Calculated properties

At the r²SCAN level, V5Fe4Zn intermetallic (space group P4/mmm, no. 123) shows an elastic stiffness C11 of 233 GPa, an elastic stiffness C12 of 63.8 GPa, an elastic stiffness C13 of 74.4 GPa, an elastic stiffness C33 of 210 GPa, an elastic stiffness C44 of 107 GPa and an elastic stiffness C66 of 105 GPa.
According to r²SCAN, Pt2Cu2Ge (platinum copper germanide) (space group R-3m, no. 166) has an elastic stiffness C11 of 314 GPa, an elastic stiffness C12 of 171 GPa, an elastic stiffness C13 of 146 GPa, an elastic stiffness C33 of 224 GPa, an elastic stiffness C44 of 58.0 GPa and an elastic stiffness C14 of -34.4 GPa.
At the r²SCAN+rVV10 level, Ag2MnSnSe4 (silver manganese tin selenide) (space group Pmn21, no. 31) shows an elastic stiffness C11 of 65.7 GPa, an elastic stiffness C12 of 39.5 GPa, an elastic stiffness C13 of 35.9 GPa, an elastic stiffness C22 of 66.1 GPa, an elastic stiffness C23 of 43.0 GPa and an elastic stiffness C33 of 81.9 GPa.
According to r²SCAN, Pd2TiSb (space group P4/mmm) has an elastic stiffness C11 of 209 GPa, an elastic stiffness C12 of 139 GPa, an elastic stiffness C13 of 113 GPa, an elastic stiffness C33 of 248 GPa, an elastic stiffness C44 of 40.9 GPa and an elastic stiffness C66 of 84.2 GPa.